DFT results

Within PBE, the (110) CsCl-type CoSi surface (#221) (5.9 Å film) is found to have a mean nearest-neighbor separation of 2.365 Å, a vertical distance between the film's topmost and bottommost nuclei of 4.104 Å and a minimum distance between any two atoms of 2.314 Å.

the (001) tetragonal Hf1 Nb2 O6 surface (#136) (17.9 Å film) was studied in PBEsol, where its mean nearest-neighbor separation equals 1.986 Å, its vertical distance between the film's topmost and bottommost nuclei equals 16.51 Å and its minimum distance between any two atoms equals 1.913 Å.

A (010)-oriented film of Ni1 Pd1 Si2 (about 12 Å thick (on the ordered crystal's own axes), with Ir for the outermost Pd) was studied in PBEsol, where its mean nearest-neighbor separation equals 2.303 Å, its thickness t measured between outermost atomic centres equals 10.49 Å and its first-neighbor distance from a substitutional site to the film's host atoms equals 2.302 Å.

The (100) surface of TiVO4 (Cmmm) (9.6 Å film) was studied in LDA, where its mean nearest-neighbor separation equals 1.835 Å, its vertical distance between the film's topmost and bottommost nuclei equals 8.820 Å and its minimum distance between any two atoms equals 1.750 Å.

Within PBEsol, the (110) surface of TiPdSi (F-43m) (6.2 Å film) is found to have a mean nearest-neighbor separation of 2.449 Å, a vertical distance between the film's topmost and bottommost nuclei of 4.119 Å and a minimum distance between any two atoms of 2.420 Å.

Within PBE, the (11-20) rhombohedral ordered PbS0.5Se0.5 surface (#166) (6.5 Å film) is found to have a mean nearest-neighbor separation of 2.921 Å, a vertical distance between the film's topmost and bottommost nuclei of 4.288 Å and a minimum distance between any two atoms of 2.873 Å.

the (100) orthorhombic Bi1 In5 Sb4 surface (#44) (9.3 Å film) was studied in PBEsol, where its mean nearest-neighbor separation equals 2.824 Å, its vertical distance between the film's topmost and bottommost nuclei equals 7.825 Å and its minimum distance between any two atoms equals 2.803 Å.

The (110) surface of γ-TiCu (P4/nmm) (4.4 Å film) was studied in PBE, where its mean nearest-neighbor separation equals 2.506 Å, its vertical distance between the film's topmost and bottommost nuclei equals 2.256 Å and its minimum distance between any two atoms equals 2.506 Å.

Within r²SCAN, the (100) orthorhombic PdSn surface (6.1 Å film) is found to have a mean nearest-neighbor separation of 2.653 Å, a vertical distance between the film's topmost and bottommost nuclei of 5.395 Å and a minimum distance between any two atoms of 2.630 Å.

The (0001) surface of C40 VSi2 (P6422) (10.6 Å film) was studied in PBEsol, where its mean nearest-neighbor separation equals 2.475 Å, its vertical distance between the film's topmost and bottommost nuclei equals 8.560 Å and its minimum distance between any two atoms equals 2.432 Å.

The (11-20) surface of Ga2AlAs2Sb (P3m1) (6.3 Å film) was studied in PBE, where its mean nearest-neighbor separation equals 2.518 Å, its vertical distance between the film's topmost and bottommost nuclei equals 4.990 Å and its minimum distance between any two atoms equals 2.470 Å.

the (110) orthorhombic S4 Sn1 Zr1 surface (#74) (5.1 Å film) was studied in PBEsol, where its mean nearest-neighbor separation equals 2.400 Å, its vertical distance between the film's topmost and bottommost nuclei equals 3.515 Å and its minimum distance between any two atoms equals 2.364 Å.

the (11-20) rhombohedral Ba1 Pb1 S1 Se1 surface (#160) (9.0 Å film) was studied in PBE, where its mean nearest-neighbor separation equals 2.845 Å, its vertical distance between the film's topmost and bottommost nuclei equals 7.029 Å and its minimum distance between any two atoms equals 2.711 Å.

Within LDA, the (100) surface of YIr2Si2 (I4/mmm) (8.0 Å film) is found to have a mean nearest-neighbor separation of 2.471 Å, a vertical distance between the film's topmost and bottommost nuclei of 6.337 Å and a minimum distance between any two atoms of 2.320 Å.

Within PBE, the (110) B2 RuAl surface (#221) (17.0 Å film) is found to have a mean nearest-neighbor separation of 2.593 Å, a vertical distance between the film's topmost and bottommost nuclei of 14.83 Å and a minimum distance between any two atoms of 2.586 Å.

the (001) tetragonal Ir1 O2 surface (#136) (7.9 Å film) was studied in PBEsol, where its mean nearest-neighbor separation equals 1.925 Å, its vertical distance between the film's topmost and bottommost nuclei equals 6.345 Å and its minimum distance between any two atoms equals 1.891 Å.

Within r²SCAN, the (010) monoclinic ordered In0.4Ga0.4Al0.2P surface (#8) (7.9 Å film) is found to have a mean nearest-neighbor separation of 2.376 Å, a vertical distance between the film's topmost and bottommost nuclei of 6.605 Å and a minimum distance between any two atoms of 2.320 Å.

the (0001) C40 NbSi2 surface (10.9 Å film) was studied in PBEsol, where its mean nearest-neighbor separation equals 2.574 Å, its vertical distance between the film's topmost and bottommost nuclei equals 8.838 Å and its minimum distance between any two atoms equals 2.545 Å.

The (100) surface of CrMnB8 (C2/m) (8.1 Å film) was studied in PBE, where its mean nearest-neighbor separation equals 1.778 Å, its vertical distance between the film's topmost and bottommost nuclei equals 7.096 Å and its minimum distance between any two atoms equals 1.629 Å.

Within PBEsol, the (110) surface of AuPt (P4/mmm) (11.9 Å film) is found to have a mean nearest-neighbor separation of 2.783 Å, a vertical distance between the film's topmost and bottommost nuclei of 10.08 Å and a minimum distance between any two atoms of 2.727 Å.

The (001) surface of α-PbF2 (Pnma) (11.7 Å film) was studied in PBE, where its mean nearest-neighbor separation equals 2.397 Å, its vertical distance between the film's topmost and bottommost nuclei equals 9.920 Å and its minimum distance between any two atoms equals 2.277 Å.

A nanosheet of orthorhombic C3 Si2 Sn1 (#44) (2 layers) was studied in rev-vdW-DF2, where its mean nearest-neighbor separation equals 1.837 Å, its thickness t measured between outermost atomic centres equals 15.50 Å and its average spacing between adjacent layers equals 9.677 Å.

Within PBE, the (0001) hexagonal Ni1 Re3 surface (#194) (8.7 Å film) is found to have a mean nearest-neighbor separation of 2.590 Å, a vertical distance between the film's topmost and bottommost nuclei of 6.495 Å and a minimum distance between any two atoms of 2.567 Å.

A nanosheet of monoclinic ordered W0.5Mo0.5SSe (#8) (1 layer) was studied in r2SCAN+D3(BJ), where its mean nearest-neighbor separation equals 2.446 Å, its thickness t measured between outermost atomic centres equals 3.361 Å, its unit-cell edge length a equals 3.234 Å and its unit-cell edge length b equals 5.603 Å.